{"compound": "Ca2Cu15Ga2", "space_group": "R-3m", "method": "DFT-r2SCAN", "Ca 3d contribution to N(E_F) in states per eV per Ca atom": 0.34, "Cu 3d contribution to N(E_F) in states per eV per Cu atom": 0.11, "Ga 4s contribution to N(E_F) in states per eV per Ga atom": 0.066, "Ga 4p contribution to N(E_F) in states per eV per Ga atom": 0.71}
{"compound": "SrPtZn2Al", "space_group": "Imm2", "method": "DFT-r2SCAN", "Sr 4d contribution to N(E_F) in states per eV per Sr atom": 0.65, "Pt 5d contribution to N(E_F) in states per eV per Pt atom": 0.20, "Zn 3d contribution to N(E_F) in states per eV per Zn atom": 0.009, "Al 3p contribution to N(E_F) in states per eV per Al atom": 0.57}
{"compound": "Ba2Pd5Ag5", "space_group": "Pmmm", "method": "DFT-r2SCAN", "Ba 5d contribution to N(E_F) in states per eV per Ba atom": 0.15, "Pd 4d contribution to N(E_F) in states per eV per Pd atom": 0.15, "Ag 4d contribution to N(E_F) in states per eV per Ag atom": 0.025}
{"compound": "Mg3Ni2IrIn3", "space_group": "P-62m", "method": "DFT-r2SCAN", "Ni 3d contribution to N(E_F) in states per eV per Ni atom": 0.56, "Ir 5d contribution to N(E_F) in states per eV per Ir atom": 0.34, "In 5s contribution to N(E_F) in states per eV per In atom": 0.081, "In 5p contribution to N(E_F) in states per eV per In atom": 0.44}
{"compound": "Y5PtBi2", "space_group": "Pnma", "method": "r2SCAN+rVV10", "Y 4d contribution to N(E_F) in states per eV per Y atom": 0.60, "Pt 5d contribution to N(E_F) in states per eV per Pt atom": 0.088, "Bi 6s contribution to N(E_F) in states per eV per Bi atom": 0.008, "Bi 6p contribution to N(E_F) in states per eV per Bi atom": 0.075}
{"compound": "Ag4AsSe5", "space_group": "I4", "method": "DFT-r2SCAN", "Ag 4d contribution to N(E_F) in states per eV per Ag atom": 0.25, "As 4s contribution to N(E_F) in states per eV per As atom": 0.13, "As 4p contribution to N(E_F) in states per eV per As atom": 0.12, "Se 4p contribution to N(E_F) in states per eV per Se atom": 0.77}
{"compound": "La2CuAl3", "space_group": "P63/mmc", "method": "DFT-r2SCAN", "La 5d contribution to N(E_F) in states per eV per La atom": 0.75, "La 4f contribution to N(E_F) in states per eV per La atom": 0.083, "Cu 3d contribution to N(E_F) in states per eV per Cu atom": 0.12, "Al 3p contribution to N(E_F) in states per eV per Al atom": 0.29}
{"compound": "ScTaP2", "space_group": "R3m", "method": "DFT-r2SCAN", "Sc 3d contribution to N(E_F) in states per eV per Sc atom": 0.067, "Ta 5d contribution to N(E_F) in states per eV per Ta atom": 0.044, "P 3p contribution to N(E_F) in states per eV per P atom": 0.004}
{"compound": "La3RhIn3Ge2", "space_group": "P-62m", "method": "DFT-r2SCAN", "Ge 4p contribution to N(E_F) in states per eV per Ge atom": 0.089}
{"compound": "ZnAl4", "space_group": "I4/m", "method": "DFT-r2SCAN", "Zn 3d contribution to N(E_F) in states per eV per Zn atom": 0.018, "Al 3p contribution to N(E_F) in states per eV per Al atom": 0.26}
{"compound": "Fe3CuAl4", "space_group": "P4/mmm", "method": "DFT-r2SCAN", "Fe 3d contribution to N(E_F) in states per eV per Fe atom": 0.92, "Cu 3d contribution to N(E_F) in states per eV per Cu atom": 0.069, "Al 3p contribution to N(E_F) in states per eV per Al atom": 0.14}
{"compound": "CaMnGe2", "space_group": "P21/m", "method": "DFT-r2SCAN", "Ca 3d contribution to N(E_F) in states per eV per Ca atom": 0.25, "Mn 3d contribution to N(E_F) in states per eV per Mn atom": 0.72, "Ge 4s contribution to N(E_F) in states per eV per Ge atom": 0.026, "Ge 4p contribution to N(E_F) in states per eV per Ge atom": 0.23}
{"compound": "Hf6PdSe2", "space_group": "P-62m", "method": "DFT-r2SCAN", "Hf 5d contribution to N(E_F) in states per eV per Hf atom": 0.56, "Pd 4d contribution to N(E_F) in states per eV per Pd atom": 0.23, "Se 4p contribution to N(E_F) in states per eV per Se atom": 0.054}
{"compound": "Co2AuGe4", "space_group": "R-3m", "method": "DFT-r2SCAN", "Co 3d contribution to N(E_F) in states per eV per Co atom": 0.66, "Au 5d contribution to N(E_F) in states per eV per Au atom": 0.10, "Ge 4s contribution to N(E_F) in states per eV per Ge atom": 0.050, "Ge 4p contribution to N(E_F) in states per eV per Ge atom": 0.28}
{"compound": "CaIr3B2", "space_group": "P6/mmm", "method": "DFT-r2SCAN", "Ca 3d contribution to N(E_F) in states per eV per Ca atom": 0.12, "Ir 5d contribution to N(E_F) in states per eV per Ir atom": 0.16, "B 2p contribution to N(E_F) in states per eV per B atom": 0.089}
{"compound": "CoNi2Zn4", "space_group": "I4/mmm", "method": "DFT-r2SCAN", "Co 3d contribution to N(E_F) in states per eV per Co atom": 0.54, "Ni 3d contribution to N(E_F) in states per eV per Ni atom": 0.48, "Zn 3d contribution to N(E_F) in states per eV per Zn atom": 0.010}
{"compound": "Ni3Cu", "space_group": "Cmmm", "method": "DFT-r2SCAN", "Ni 3d contribution to N(E_F) in states per eV per Ni atom": 1.09, "Cu 3d contribution to N(E_F) in states per eV per Cu atom": 0.15}
{"compound": "Y5RhPd2", "space_group": "Pbam", "method": "DFT-r2SCAN", "Y 4d contribution to N(E_F) in states per eV per Y atom": 0.88, "Rh 4d contribution to N(E_F) in states per eV per Rh atom": 0.099, "Pd 4d contribution to N(E_F) in states per eV per Pd atom": 0.11}
{"compound": "LaAuCd", "space_group": "P-62m", "method": "DFT-r2SCAN", "La 5d contribution to N(E_F) in states per eV per La atom": 1.32, "La 4f contribution to N(E_F) in states per eV per La atom": 0.17, "Au 5d contribution to N(E_F) in states per eV per Au atom": 0.058, "Cd 4d contribution to N(E_F) in states per eV per Cd atom": 0.009}
{"compound": "Ca8MgN4", "space_group": "I4/m", "method": "DFT-r2SCAN", "Ca 3d contribution to N(E_F) in states per eV per Ca atom": 0.18, "N 2p contribution to N(E_F) in states per eV per N atom": 0.069}
{"compound": "La3Mg3AuTl2", "space_group": "P-62m", "method": "DFT-r2SCAN", "La 5d contribution to N(E_F) in states per eV per La atom": 1.37, "La 4f contribution to N(E_F) in states per eV per La atom": 0.10, "Au 5d contribution to N(E_F) in states per eV per Au atom": 0.050, "Tl 6s contribution to N(E_F) in states per eV per Tl atom": 0.015, "Tl 6p contribution to N(E_F) in states per eV per Tl atom": 1.04}
{"compound": "MoRu6Al5", "space_group": "Immm", "method": "DFT-r2SCAN", "Mo 4d contribution to N(E_F) in states per eV per Mo atom": 0.19, "Ru 4d contribution to N(E_F) in states per eV per Ru atom": 0.61, "Al 3p contribution to N(E_F) in states per eV per Al atom": 0.093}
{"compound": "Ba3Ag2Zn", "space_group": "Pnma", "method": "DFT-r2SCAN", "Ba 5d contribution to N(E_F) in states per eV per Ba atom": 1.00, "Ag 4d contribution to N(E_F) in states per eV per Ag atom": 0.030, "Zn 3d contribution to N(E_F) in states per eV per Zn atom": 0.004}
{"compound": "PuRu2SiC", "space_group": "Cmcm", "method": "DFT-r2SCAN", "Pu 6d contribution to N(E_F) in states per eV per Pu atom": 0.36, "Pu 5f contribution to N(E_F) in states per eV per Pu atom": 1.79, "Ru 4d contribution to N(E_F) in states per eV per Ru atom": 0.70, "Si 3p contribution to N(E_F) in states per eV per Si atom": 0.17, "C 2p contribution to N(E_F) in states per eV per C atom": 0.14}